Simulation summary

When Ta4FeRu3 (space group I4/mmm) is calculated with r2SCAN meta-GGA, the absorption of a small sphere in water (400 to 700 nm) is 9.1 μm²/μm³ and the absorption of a small sphere in water (700 to 1350 nm) is 5.1 μm²/μm³.
We ran r2SCAN+U on RaCe2Mn2O7 (space group I4/mmm) and found that its reflectance (450 nm) is 10 %, its reflectance (550 nm) is 9 %, its reflectance (633 nm) is 11 % and its reflectance (650 nm) is 14 %.
When MgCo6As2P2 (space group Amm2) is calculated with r2SCAN meta-GGA, the shear modulus is 89.3 GPa, the Young's modulus is 230 GPa, the Poisson ratio is 0.29, the density is 7.45 g/cm³, the hydrostatic bulk modulus is 178 GPa and the universal anisotropy index is 0.09.
We ran r2SCAN meta-GGA on K2SrOsO5 (space group Immm) and found that its nearest neighbours (Os–O) is 1.91 Å, its nearest neighbours (K–O) is 2.67 Å and its nearest neighbours (Sr–O) is 2.75 Å.
When BaPdO3 (space group C2/m) is calculated with r2SCAN meta-GGA, the elastic constant (C44) is 6.5 GPa, the elastic constant (C55) is 22.6 GPa, the elastic constant (C66) is 36.8 GPa, the elastic constant (C15) is 17.3 GPa, the elastic constant (C25) is 6.2 GPa and the elastic constant (C35) is -1.0 GPa.
We ran r2SCAN+rVV10 on C18H10F6 (space group P-1) and found that its formation energy is -0.3 eV per atom.
We ran HSE06 hybrid DFT on VSe (space group P63/mmc) and found that its calculated band gap is 2.7 eV.
When RbGdHgTe3 (space group Cmcm) is calculated with r2SCAN+rVV10, the magnetic moment is 0.0 μB per atom.